HSE06 on r2SCAN geometries run on c-BN:C (F-43m) with C_N on 6.25% of N sites, 5.3×10²¹ cm⁻³, neutral dopants in a periodic supercell, undoped r2SCAN lattice parameters, without SOC (remark: not checked against measurements; the Fermi level is uncertain) finished: valence band maximum relative to the Fermi level = 0.417 eV, CBM position above E_F = 5.687 eV
HISS run on baddeleyite (ZrO2), interstitial C atom (C_i), total magnetic moment 1 μB for q = -3 and 0 μB for q = -4, metastable configuration at q = -3 (remark: one charge is never the lowest (negative U); the same atoms are lower as another defect) finished: ΔQ (-3/-4) = 6.18 amu^½ Å, largest atomic displacement between the -3 and -4 charge states = 0.47 Å
a mean-field microkinetic model on r2SCAN+rVV10//rev-vdW-DF2 (worse than guessing on published processes) run on thermal ALD of Cu on Cu(111) from Cu(P(CH3)3)Cp, then chd, doses: 10 Pa for 2 s then 100 Pa for 10 s, with 5 s purges, chd: 1,3-cyclohexadiene (remark: this model missed its lab check; the precursor already loosens a ligand as it lands; the model has no sink for the precursor's carbon, so any that stays limits growth) finished: lower bound of the atomic layer deposition temperature window, scanned over 50–400 °C = 300 °C
r2SCAN run on glassy Ga2O3, Ga atom (with a share of the trapped electrons; neighbours O at 1.89, 1.96, 1.97 and 2.17 Å; nearest metal Ga at 2.78 Å; 1.66 Å from the defect) at an O vacancy (charge 0; the missing O was bonded to 3 Ga; nearest metals Ga at 1.4 Å, Ga at 1.7 Å, Ga at 2.5 Å, Ga at 3.3 Å and Ga at 3.4 Å) (remark: a learned potential made the glass) finished: s-electron gain inside the atomic sphere vs. the same atom with no defect = 0.05
DD-PBE0 on HSE06 geometries run on ZrHfO4 (Pc), O-site F paired with O-site F (FO–FO), polar orthorhombic phase, Hf and Zr in alternate (001) planes, charge +1, spin 1/2, on the O site with 1 Hf and 2 Zr at a mean 2.11 Å and the O site with 2 Hf and 1 Zr at a mean 2.11 Å, about C1 symmetry, nucleus: O with 2 Zr at 2.13 to 2.14 Å and 2 Hf at 2.13 to 2.28 Å, 2.13 Å from the atom with the most spin (remark: this charge is never the stable one) finished: isotropic hyperfine parameter a for ¹⁷O = -1.78 MHz, ¹⁷O dipolar hyperfine coupling T (A∥ = a_iso + 2T) = -6.13 MHz, oxygen-17 quadrupole coupling constant (QCC) = 1.07 MHz, N↑ − N↓ in the atom's Voronoi cell = 0.067 electrons
r2SCAN+rVV10 run on free-standing (10-10) film of hexagonal La2O3, space group P-3m1, 8 cation layers thick, indices defined for lattice constants 3.9, 3.9, 6.1 Å, nothing adsorbed (remark: not checked against measurements) finished: average bond length of 2-fold coordinated O at the surface with the higher vacuum level = 2.22 Å, average net Bader charge of O with 2 cation neighbors at the face with the higher E_vac = -1.35 e, average bond length of 4-fold coordinated O at the surface with the higher vacuum level = 2.47 Å, average net Bader charge of O with 4 cation neighbors at the face with the higher E_vac = -1.39 e
r2SCAN ΔSCF on r2SCAN+rVV10 geometries run on amorphous HfO2 with 6.7 F per nm², surface Hf atom (bonded to 5 O and F, and to C of the adsorbate; 3.3 Å below the adsorbate-free surface's top heavy atom) beside intact adsorbed InMe3, coverage 0.84 per nm² (remark: its lab check passed, but had no case like this; one small patch, and a learned potential made the glass; the surface is metastable, as it has a lower form; its calibration, in a metal, may not carry over; less sure for a transition metal in a compound) finished: Hf 4f7/2 BE (vs. E_vac of the adsorbate-free surface, one-point calibration to experiment) = 22.63 eV
r2SCAN+rVV10 run on hydroxylated w-ZnO(0001) with a bridging OH density of 5.6 nm⁻², band of the Zn-O stretch of OH bonded to Hf and Zn (mixed with the Zn-O stretch of O bonded to Hf and Zn; one mode per cell) at the reacting site after the step O-H* + HfCl4 → O-HfCl3* + HCl, cell covering 1.1 square nanometres (remark: not checked against measurements; the slab has an unscreened polarization field; the product may have lower forms) finished: out-of-plane IR intensity per cell = 3.3 km/mol
transition-state theory with Eckart tunneling on ωB97M-V//ωB97X-D3(BJ) run on the gas-phase abstraction MoH2(EtCp)2 + CH3 → MoH2(cyclo[C(CHCH3)CHCHCHCH])(EtCp) + CH4 (remark: not checked against measurements) finished: common logarithm of the limiting high-pressure reaction probability per collision at 100 °C = -8.8, common logarithm of the limiting high-pressure reaction probability per collision at 200 °C = -8.0, common logarithm of the limiting high-pressure reaction probability per collision at 300 °C = -7.4, common logarithm of the limiting high-pressure reaction probability per collision at 400 °C = -6.9
HSE06 run on tetragonal TiSrO3 (I4/mcm), Ti-site vanadium, charge 0, spin 1/2, about C1 symmetry, nucleus: O with 1 V at 1.93 Å, 1 Ti at 1.96 Å and 2 Sr at 2.67 to 2.73 Å, 1.93 Å from the atom with the most spin (remark: some of the distortion may be the host's own) finished: isotropic hyperfine parameter a for ¹⁷O = 2.17 MHz, ¹⁷O dipolar hyperfine coupling T (A∥ = a_iso + 2T) = -5.22 MHz, oxygen-17 quadrupole coupling constant (QCC) = -2.35 MHz, electric field gradient asymmetry parameter = 0.50, N↑ − N↓ in the atom's Voronoi cell = 0.023 electrons, l = 1 component of the spin population in the atom's PAW sphere = 0.010 electrons
HSE06 run on N_O point defect close to the interface of amorphous Al2O3 on amorphous InGaZn4O7, 0.3 Å into the amorphous Al2O3 from interface 1, at a site bonded to 1 Al + 1 Ga + 2 Zn, Fermi level at the VBM of amorphous InGaZn4O7, against N2 molecules and O2 molecules (remark: one site in one model; not converged with the cell's size; not checked against measurements) finished: defect formation energy E_f for q = +1 = 3.52 eV
HSE06-D3(BJ)//r2SCAN+rVV10 with a CCSD(T) cluster correction run on Si(100)-(2×1), with one H on each dimer atom, etch step (*Si)2(*SiH)Si• + CF4(g) → (*Si)2(*SiH)SiF + CF3(g) (the dangling bond taking F from CF4), 1.18 nm² cell (remark: not checked against measurements) finished: adsorption energy ΔE_ads of the unreacted species (more negative = more strongly bound) = -0.14 eV, relative energy of the separated products (separated reactants = 0) = -0.23 eV, ΔE (separated reactants → adsorbed products) = -0.35 eV, desorption energy E_des of the volatile product = 0.13 eV